Calculated properties

Within transition-state theory on rev-vdW-DF2//r2SCAN+rVV10, the reaction C4H11O3Si* + H2 → Si(nBu)(OH)3 + H* at a full inhibitor layer of butyltrihydroxysilane (bound by Si(nBu)(OH)3 + NH2* → SiC4H11O3* + NH3; 3.4 per nm²) on amorphous Si₃N₄ surface with 4.3 NH₂ nm⁻² and 4.3 NH nm⁻² (1.16 nm² periodic slab, gas held at 10 Pa) (remark: r2SCAN+rVV10 missed its lab check on layers' densities and losses; its edge-sharing tetrahedra may be unusually reactive; one patch of a glass that a learned potential made; the slab has a lower form) is found to have a Arrhenius activation energy of the reaction from the adsorbed state (250 °C) of 2.77 eV, a log10 of the rate constant of the reaction from the adsorbed state in s⁻¹ (250 °C) of -16.0, a log10 of the reverse rate constant in s⁻¹ (250 °C) of -0.8, a Arrhenius activation energy of desorption of the gaseous product (250 °C) of 0.98 eV, a log10 of the rate constant of desorption of the gaseous product in s⁻¹ (250 °C) of 10.9 and a log10 of the reaction probability per collision (250 °C) of -30.0. Within transition-state theory on rev-vdW-DF2//r2SCAN+rVV10, the reaction Ru(tmm)(CO)3 → Ru(tmm)(CO)2* + CO (Ru(tmm)(CO)3 = tricarbonyl(trimethylenemethane)ruthenium) at a full inhibitor layer of aniline (bound by aniline → aniline*; 3.3 per nm²) on a-HfO₂ (F coverage: 6.7 nm⁻²) (1.19 nm² periodic slab, gas held at 10 Pa) (remark: not checked against measurements; from a constrained structure, not a true saddle; one patch of a glass that a learned potential made; the slab has a lower form; with estimated vibrations) is found to have a Arrhenius activation energy of the reaction from the adsorbed state (250 °C) of 2.63 eV, a log10 of the rate constant of the reaction from the adsorbed state in s⁻¹ (250 °C) of -12.7, a log10 of the reverse rate constant in s⁻¹ (250 °C) of 7.2 and a log10 of the reaction probability per collision (250 °C) of -26.3. The reaction C6H9* + H2O → BuCCH + OH* at a full inhibitor layer of 1-hexyne (bound by BuCCH → C6H9* + ½ H2; 6.1 per nm²) on clean (111) facet of Cu (1.48 nm² periodic slab, gas held at 10 Pa) was studied in transition-state theory on rev-vdW-DF2//r2SCAN+rVV10 (remark: r2SCAN+rVV10 missed its lab check on layers' densities and losses; includes a rearrangement of the surface), where its Arrhenius activation energy of the reaction from the adsorbed state (250 °C) equals 0.64 eV and its log10 of the rate constant of the reaction from the adsorbed state in s⁻¹ (250 °C) equals 4.7. The reaction Hf(NMe2)4 → C8H23HfN4* + H* (by C-H scission; Hf(NMe2)4 = tetrakis(dimethylamido)hafnium) at a full inhibitor layer of 1-hexene (bound by BuCHCH2 → C6H11* + ½ H2; 4.4 per nm²) on clean (0001) facet of Ru (1.57 nm² periodic slab, gas held at 10 Pa) was studied in transition-state theory on rev-vdW-DF2//r2SCAN+rVV10 (remark: not checked against measurements; the inhibitors move aside, over an unknown barrier; with estimated vibrations), where its Arrhenius activation energy of the reaction from the adsorbed state (250 °C) equals 2.58 eV, its log10 of the rate constant of the reaction from the adsorbed state in s⁻¹ (250 °C) equals -16.2, its log10 of the reverse rate constant in s⁻¹ (250 °C) equals 6.3 and its log10 of the reaction probability per collision (250 °C) equals -30.8. The reaction [C8H17S]* + Hf(NMe2)4 → NMe2* + [C8H17S]Hf(NMe2)3 (Hf(NMe2)4 = tetrakis(dimethylamido)hafnium) at a full inhibitor layer of 1-octanethiol (bound by OctSH → C8H17S* + ½ H2; 6.1 per nm²) on clean (110) facet of W (1.48 nm² periodic slab, gas held at 10 Pa) was studied in transition-state theory on r2SCAN+rVV10 (remark: not checked against measurements; an inhibitor lifts off the surface, over an unknown barrier; from a constrained structure, not a true saddle; with estimated vibrations), where its Arrhenius activation energy of the reaction from the adsorbed state (250 °C) equals 10.27 eV, its log10 of the prefactor of the reaction from the adsorbed state in s⁻¹ (250 °C) equals 8.5, its log10 of the rate constant of the reaction from the adsorbed state in s⁻¹ (250 °C) equals -90.4 and its log10 of the reaction probability per collision (250 °C) equals -105.8. Within transition-state theory on ωB97M-V//r2SCAN+rVV10, the reaction C6H6N* + H2 → aniline + H* at a full inhibitor layer of aniline (bound by aniline → C6H6N* + H*; 1.4 per nm²) on dried a-SiO₂ substrate with strained Si exposed at the surface and free OH at 1.4 groups/nm² (1.45 nm² periodic slab, gas held at 10 Pa) (remark: r2SCAN+rVV10 missed its lab check on layers' densities and losses; a higher saddle may lie on the way; a lower path may exist; one patch of a glass that a learned potential made; the slab has a lower form) is found to have a Arrhenius activation energy of the reaction from the adsorbed state (250 °C) of 2.43 eV, a log10 of the rate constant of the reaction from the adsorbed state in s⁻¹ (250 °C) of -12.6, a log10 of the reverse rate constant in s⁻¹ (250 °C) of -4.8 and a log10 of the reaction probability per collision (250 °C) of -25.8. The reaction Ru(C5H5)* + H2 → RuH(C5H5)* + H* (with that H on an atom that held the fragment) on amorphous Al₂O₃ (7.2 OH/nm²) after O-H* + RuCp2 → O-Ru(C₅H₅)* + CpH (1.11 nm² periodic slab, gas held at 10 Pa) was studied in transition-state theory on optB88-vdW//r2SCAN+rVV10 (remark: not checked against measurements; a bond of the adsorbed molecule is much longer than in the gas; one patch of a glass that a learned potential made; the slab has a lower form), where its Arrhenius activation energy of the reaction from the adsorbed state (250 °C) equals 0.98 eV, its log10 of the rate constant of the reaction from the adsorbed state in s⁻¹ (250 °C) equals 3.8 and its log10 of the forward rate per site in s⁻¹, ignoring the reverse reaction (250 °C) equals -6.5. Within transition-state theory on optB88-vdW//r2SCAN+rVV10, the reaction MoCl5 → MoCl4* + Cl* at a full inhibitor layer of acetone (bound by acetone → C3H5O* + ½ H2; 3.4 per nm²), less one molecule per cell, on clean TiN (100) facet (1.78 nm² periodic slab, gas held at 10 Pa) (remark: not checked against measurements; from a constrained structure, not a true saddle; with estimated vibrations) is found to have a Arrhenius activation energy of the reaction from the adsorbed state (400 °C) of 0.94 eV, a log10 of the rate constant of the reaction from the adsorbed state in s⁻¹ (400 °C) of 6.2, a log10 of the reverse rate constant in s⁻¹ (400 °C) of 11.2 and a log10 of the forward rate per site in s⁻¹, ignoring the reverse reaction (400 °C) of 4.1. Within transition-state theory on optB88-vdW//r2SCAN+rVV10, the reaction O-H* + Hf(NMe2)4 → O-Hf(NMe2)3* + HNMe2 (Hf(NMe2)4 = tetrakis(dimethylamido)hafnium) at a full inhibitor layer of pyridine (bound by pyridine → pyridine*; 1.9 per nm²) on disordered RuO₂ on Ru(0001) with an OH density of 3.8 nm⁻² (ruthenium native-oxide model) (1.57 nm² periodic slab, gas held at 10 Pa) (remark: not checked against measurements; its electronic state is in doubt; one patch of a glass that a learned potential made; the reference layer relaxed to a lower form; with estimated vibrations) is found to have a Arrhenius activation energy of the reaction from the adsorbed state (250 °C) of 0.08 eV, a log10 of the rate constant of the reaction from the adsorbed state in s⁻¹ (250 °C) of 12.3, a log10 of the reverse rate constant in s⁻¹ (250 °C) of 5.3 and a log10 of the reaction probability per collision (250 °C) of 0.0. Within transition-state theory on r2SCAN+rVV10, the reaction Mo(PhEt)2 → Mo(PhEt)* + PhEt (Mo(PhEt)2 = bis(ethylbenzene)molybdenum) on 4H-SiC(0001), with one H on each top Si atom (0.98 nm² cell, gas at 10 Pa) (remark: this method missed its lab check on sticking probabilities; a lower path may exist; crowded by its periodic images; on the hexagonally stacked one of this polytype's two terraces) is found to have a Arrhenius activation energy of the reaction from the adsorbed state (250 °C) of 2.18 eV, a log10 of the prefactor of the reaction from the adsorbed state in s⁻¹ (250 °C) of 13.1 and a log10 of the rate constant of the reaction from the adsorbed state in s⁻¹ (250 °C) of -8.0. Within transition-state theory on optB88-vdW//r2SCAN+rVV10, the reaction O-H* + Ru(tmm)(CO)3 → O-Ru(CO)3(tmm·H)* (Ru(tmm)(CO)3 = tricarbonyl(trimethylenemethane)ruthenium) at a full inhibitor layer of 3-hexyne (bound by hexyne + H* → C6H11*; 2.8 per nm²) on wurtzite CoO(0001) with 5.7 bridging OH per nm² (a model of cobalt's native oxide) (1.40 nm² cell, gas at 10 Pa) (remark: not checked against measurements; from a constrained structure, not a true saddle; this method nearly closes the oxide's gap; with estimated vibrations) is found to have a Arrhenius activation energy of the reaction from the adsorbed state (250 °C) of 3.58 eV, a log10 of the rate constant of the reaction from the adsorbed state in s⁻¹ (250 °C) of -21.5 and a log10 of the reaction probability per collision (250 °C) of -35.2. Within transition-state theory on optB88-vdW//r2SCAN+rVV10, the reaction Si2H6 → SiH2(SiH3)* + H* on pristine Ge(100) with tilted dimers in a p(2×2) arrangement (1.28 nm² periodic slab, gas held at 10 Pa) (remark: r2SCAN+rVV10 missed its lab check on sticking probabilities; a lower path may exist) is found to have a Arrhenius activation energy of the reaction from the adsorbed state (250 °C) of 0.56 eV, a log10 of the rate constant of the reaction from the adsorbed state in s⁻¹ (250 °C) of 5.9, a log10 of the reverse rate constant in s⁻¹ (250 °C) of 0.5 and a log10 of the forward rate per site in s⁻¹, ignoring the reverse reaction (250 °C) of -0.6. The reaction MoOCl4 → MoCl4* + O* on H-covered Si₀.₅Ge₀.₅(100)-(2×1) in which both atoms of every dimer carry one H each (1.22 nm² periodic slab, gas held at 10 Pa) was studied in transition-state theory on HSE06-D3(BJ)//r2SCAN+rVV10 (remark: r2SCAN+rVV10 missed its lab check on sticking probabilities; a higher saddle may lie on the way; an electron probably moves on adsorption; its electronic state is in doubt; one random arrangement of the alloy; other bonds change too; with estimated vibrations), where its Arrhenius activation energy of the reaction from the adsorbed state (250 °C) equals 0.81 eV, its log10 of the rate constant of the reaction from the adsorbed state in s⁻¹ (250 °C) equals 5.6 and its log10 of the forward rate per site in s⁻¹, ignoring the reverse reaction (250 °C) equals 1.9. The reaction [C2H5O]* + Hf(NMe2)4 → NMe2* + [C2H5O]Hf(NMe2)3 (Hf(NMe2)4 = tetrakis(dimethylamido)hafnium) at a full inhibitor layer of ethanol (bound by EtOH → C2H5O* + ½ H2; 7.8 per nm²) on bare c-TaN(100) (distorted) (1.54 nm² periodic slab, gas held at 10 Pa) was studied in transition-state theory on optB88-vdW//r2SCAN+rVV10 (remark: not checked against measurements; a structure isn't fully relaxed; a surface atom is drawn up, over an unknown barrier; from a constrained structure, not a true saddle; its electronic state is in doubt; the ideal slab's distortion is peculiar to this cell; with estimated vibrations), where its Arrhenius activation energy of the reaction from the adsorbed state (250 °C) equals 4.17 eV, its log10 of the rate constant of the reaction from the adsorbed state in s⁻¹ (250 °C) equals -33.6 and its log10 of the reaction probability per collision (250 °C) equals -46.3. The reaction Mo(NMe2)3* + H2 → MoH(NMe2)2* + HNMe2 on Si(100)-(2×1), with one H on each dimer atom, carrying the product of Si-H* + Mo(NMe2)4 → Si-Mo(NMe2)3* + HNMe2 (1.18 nm² periodic slab, gas held at 10 Pa) was studied in transition-state theory on r2SCAN+rVV10 (remark: not checked against measurements; a lower path may exist; the precursor's own reaction is doubtful), where its Arrhenius activation energy of the reaction from the adsorbed state (250 °C) equals 1.08 eV, its log10 of the prefactor of the reaction from the adsorbed state in s⁻¹ (250 °C) equals 13.8, its log10 of the rate constant of the reaction from the adsorbed state in s⁻¹ (250 °C) equals 3.3, its log10 of the reverse rate constant in s⁻¹ (250 °C) equals 8.3 and its log10 of the reaction probability per collision (250 °C) equals -10.7. The reaction [C12H28NSi]* + Mo(CO)6 → [C12H28NSi]Mo(CO)5* + CO at a full inhibitor layer of (dimethylamino)dimethyl(octyl)silane (bound by SiMe2(nOct)(NMe2) → SiC12H28N* + ½ H2; 2.6 per nm²) on clean (110) facet of Mo (1.54 nm² periodic slab, gas held at 10 Pa) was studied in transition-state theory on rev-vdW-DF2//r2SCAN+rVV10 (remark: not checked against measurements; from a constrained structure, not a true saddle; its electronic state is in doubt; with estimated vibrations), where its Arrhenius activation energy of the reaction from the adsorbed state (250 °C) equals 1.56 eV, its log10 of the rate constant of the reaction from the adsorbed state in s⁻¹ (250 °C) equals -6.0, its log10 of the reverse rate constant in s⁻¹ (250 °C) equals 4.3 and its log10 of the reaction probability per collision (250 °C) equals -18.9.